Computed values

Compound  Space group  System  Functional  Remark  Result
Cd1 In4 P4 S1  R3m  free carriers (electrons)  r²SCAN + spin-orbit coupling  -  600 K Seebeck coefficient when doped to 1e+18 carriers per cubic centimeter -287 uV/K; 600 K Seebeck coefficient when doped to 1e+19 carriers per cubic centimeter -121 uV/K
ordered Hg₀.₅Cd₀.₅Te  Cm  p-type carriers  r²SCAN + spin-orbit coupling  The undoped crystal's own electrons and holes change the coefficient by 10 μV/K or more up to 10¹⁸ per cm³ at 300 K, up to 10¹⁹ at 600 K and up to 10²⁰ at 900 K, and the second set's often at heavier doping and lower temperature too. Those values, of which some even have their sign reversed, hang on the gap, and on giving electrons and holes the same relaxation time. r2SCAN usually makes a gap too narrow. HSE06 gives these bands a gap of 0.45 eV  600 K Seebeck coefficient when doped to 1e+18 carriers per cubic centimeter -85 uV/K; 600 K Seebeck coefficient when doped to 1e+19 carriers per cubic centimeter 228 uV/K; 600 K Seebeck coefficient when doped to 1e+20 carriers per cubic centimeter 172 uV/K; 600 K Seebeck coefficient when doped to 1e+21 carriers per cubic centimeter 53 uV/K